{"formula": "tetragonal La2O2Te(103) contacted by cubic La(110)", "xc": "r2SCAN+rVV10 with HSE06 band edges", "remark": "this method failed a lab check: a barrier's change between two metals on one substrate", "n-SBH [eV]": 0.61, "p-SBH [eV]": 2.00}
{"formula": "LaPd3 on 3C-SiC(001)", "xc": "r2SCAN with HSE06 band edges", "remark": "this method failed its lab check", "n-SBH [eV]": 0.82, "p-SBH [eV]": 1.40}
{"formula": "cubic SrZrO3(110) contacted by tetragonal Mo3B2(201)", "xc": "r2SCAN+rVV10 with HSE06 band edges", "remark": "this method failed a lab check: a barrier's change between two metals on one substrate", "n-SBH [eV]": 0.91, "p-SBH [eV]": 3.93}
{"formula": "InGaAs2(001) contacted by PtSi", "xc": "r2SCAN with HSE06 band edges", "remark": "this method failed a lab check: a barrier's change between two contacts on one III–V crystal; this method failed a lab check: a barrier's change between two nitrides or other such compounds on Si or Ge", "n-SBH [eV]": 0.06, "p-SBH [eV]": 0.46}